Computed values

DFT-r2SCAN gives Mg<sub>6</sub>CdAl [P4/mmm] a calculated energy gap of 0.0 eV.
HSE12 gives Zr2AuIn3 [R-3m] a calculated energy gap of 0.0 eV.
r2SCAN+SOC predicts that AuLi4 [I4/m] has a calculated energy gap of 0.0 eV.
DFT-HSE06 predicts that CdAl2O4 [P21/m] has a calculated energy gap of 4.2 eV.
DFT-HSE06 predicts that Cs<sub>2</sub>AgRhCl<sub>6</sub> [Fm-3m] (on the lattice of Rb2AgRhCl6) has a calculated energy gap of 2.3 eV.
r2SCANh predicts that Mg<sub>3</sub>S<sub>2</sub>Se [Cc] has a calculated energy gap of 4.3 eV.
DFT-HSE06 gives AgSbSe [Pnma] (-1.6% uniaxial strain along [001]) a calculated energy gap of 0.7 eV.
MS1 gives TiRuRhIn [F-43m] a calculated energy gap of 0.0 eV.
sX-LDA gives MgAuAs [P63/mmc] a calculated energy gap of 0.0 eV.
DFT-HSE06 predicts that FeCoPd<sub>4</sub>Cu<sub>10</sub> [C2/m] (on the lattice of FeCoPd4Ni10) has a calculated energy gap of 0.0 eV.
HSEsol gives C<sub>4</sub>H<sub>10</sub>Br<sub>2</sub>CuN<sub>10</sub> [P-1] (at 8 GPa) a calculated energy gap of 2.8 eV.
DFT-HSE06 predicts that CaMg<sub>5</sub>ZnCu [C2/c] has a calculated energy gap of 0.0 eV.
vdW-DF-C09 gives TaC2 [P6/mmm] (on the lattice of TaB2) a calculated energy gap of 0.0 eV.
DFT-r2SCAN gives Y<sub>3</sub>Tl [Pm-3m] a calculated energy gap of 0.0 eV.
HSE06@PBE gives Sr3SnHf2O9 [P4/mmm] (at 1.5 GPa) a calculated energy gap of 4.8 eV.
DFT (LDA) gives InSbS<sub>3</sub> [P3m1] a calculated energy gap of 0.7 eV.